Simulation summary

At the DD-r2SCANH with spin-orbit coupling level, Li2CeP2 (P-3m1) shows a difference between the lowest direct and fundamental band gaps (E_dir − Eg) in DD-r2SCANH of 0.10 eV. At the DD-r2SCANH with spin-orbit coupling level, hexagonal InGaO3 (P63/mmc) shows a difference between the lowest direct and fundamental band gaps (E_dir − Eg) in DD-r2SCANH of 0.23 eV. According to DD-r2SCANH with spin-orbit coupling, mullite-type Bi₂Ga₄O₉ has a difference between the lowest direct and fundamental band gaps (E_dir − Eg) in DD-r2SCANH of 0.06 eV. At the DD-r2SCANH with spin-orbit coupling level, orthorhombic BVO shows a difference between the lowest direct and fundamental band gaps (E_dir − Eg) in DD-r2SCANH of 0.00 eV. According to DD-r2SCANH with spin-orbit coupling, ordered Hf₀.₇₅Ti₀.₂₅O₂ (No. 2) has a difference between the lowest direct and fundamental band gaps (E_dir − Eg) in DD-r2SCANH of 0.06 eV. According to DD-r2SCANH with spin-orbit coupling, Cu2InGaTe4 (I-4) has a difference between the lowest direct and fundamental band gaps (E_dir − Eg) in DD-r2SCANH of 0.00 eV. According to DD-r2SCANH with spin-orbit coupling, CaHf(BO₃)₂ (No. 148) has a difference between the lowest direct and fundamental band gaps (E_dir − Eg) in DD-r2SCANH of 0.00 eV. According to DD-r2SCANH with spin-orbit coupling, Zn₃BeTe₄ (No. 215) has a difference between the lowest direct and fundamental band gaps (E_dir − Eg) in DD-r2SCANH of 0.02 eV. According to DD-r2SCANH with spin-orbit coupling, NaTi₂(AsO₄)₃ (No. 167) has a difference between the lowest direct and fundamental band gaps (E_dir − Eg) in DD-r2SCANH of 0.00 eV. At the DD-r2SCANH with spin-orbit coupling level, BaVN₂ (No. 64) shows a difference between the lowest direct and fundamental band gaps (E_dir − Eg) in DD-r2SCANH of 0.17 eV. At the DD-r2SCANH with spin-orbit coupling level, ScSb₁₅O₂₄ (No. 6) shows a difference between the lowest direct and fundamental band gaps (E_dir − Eg) in DD-r2SCANH of 0.06 eV. At the DD-r2SCANH with spin-orbit coupling level, BaAg₂S₂ (No. 164) shows a difference between the lowest direct and fundamental band gaps (E_dir − Eg) in DD-r2SCANH of 0.00 eV. At the DD-r2SCANH with spin-orbit coupling level, Sr₆ScGa(BO₃)₆ (No. 148) shows a difference between the lowest direct and fundamental band gaps (E_dir − Eg) in DD-r2SCANH of 0.10 eV. According to DD-r2SCANH with spin-orbit coupling, Al₅Sb₃Te₃ (No. 25) has a difference between the lowest direct and fundamental band gaps (E_dir − Eg) in DD-r2SCANH of 0.10 eV. At the DD-r2SCANH with spin-orbit coupling level, BaLaCuSe₃ (No. 62) shows a difference between the lowest direct and fundamental band gaps (E_dir − Eg) in DD-r2SCANH of 0.00 eV. At the DD-r2SCANH with spin-orbit coupling level, SrSn3O4 (P-62c) shows a difference between the lowest direct and fundamental band gaps (E_dir − Eg) in DD-r2SCANH of 0.00 eV. At the DD-r2SCANH with spin-orbit coupling level, SbSe₂ (No. 12) shows a difference between the lowest direct and fundamental band gaps (E_dir − Eg) in DD-r2SCANH of 0.08 eV. At the DD-r2SCANH with spin-orbit coupling level, Cs₂AgTaS₄ (No. 70) shows a difference between the lowest direct and fundamental band gaps (E_dir − Eg) in DD-r2SCANH of 0.13 eV. At the DD-r2SCANH with spin-orbit coupling level, ordered Mg₀.₂₅Hg₀.₅Cd₀.₂₅S (No. 121) shows a difference between the lowest direct and fundamental band gaps (E_dir − Eg) in DD-r2SCANH of 0.00 eV. According to DD-r2SCANH with spin-orbit coupling, Y₆WO₁₂ (No. 148) has a difference between the lowest direct and fundamental band gaps (E_dir − Eg) in DD-r2SCANH of 0.06 eV. At the DD-r2SCANH with spin-orbit coupling level, YCuW₂O₈ (No. 13) shows a difference between the lowest direct and fundamental band gaps (E_dir − Eg) in DD-r2SCANH of 0.13 eV. At the DD-r2SCANH with spin-orbit coupling level, Rb₃Nb(O₂)₄ (rubidium tetraperoxoniobate) (No. 121) shows a difference between the lowest direct and fundamental band gaps (E_dir − Eg) in DD-r2SCANH of 0.17 eV. According to DD-r2SCANH with spin-orbit coupling, AgGaTeS (Cc) has a difference between the lowest direct and fundamental band gaps (E_dir − Eg) in DD-r2SCANH of 0.00 eV. At the DD-r2SCANH with spin-orbit coupling level, Cd₂P₂O₇ (cadmium pyrophosphate) (No. 15) shows a difference between the lowest direct and fundamental band gaps (E_dir − Eg) in DD-r2SCANH of 0.29 eV.